{"compound": "interstitial hydrogen near the interfaces of SiO2 with the two polar faces of 4H-SiC (model 3)", "system": "4.7 Å into the 4H-SiC from interface 2, the C face, (000-1), of 4H-SiC against SiO2, bonded to 1 C at charge +1, bonded to 3 Si at charge -1", "method": "HSE06", "remark": "one site in one model; a metastable level; this method missed its lab check", "Et − Ev (0/-1), a-SiO2 [eV]": 4.01, "thermodynamic transition level (0/-1), energy below the conduction band minimum of amorphous SiO2 [eV]": 3.46}
{"compound": "O_i point defect near the interface of a-ZrO2 on a-SiO2", "system": "0.4 Å inward from interface 1 in amorphous ZrO2, bonded to 1 O + 1 Zr at q = +2 and to 1 Si + 1 Zr at q = -2", "method": "HSE06", "remark": "one site in one model; includes a wider rearrangement of the stack; not converged with the cell's size; this method missed its lab check", "Et − Ev (0/-2), a-SiO2 [eV]": 2.12, "thermodynamic transition level (0/-2), energy below the conduction band minimum of amorphous SiO2 [eV]": 5.36}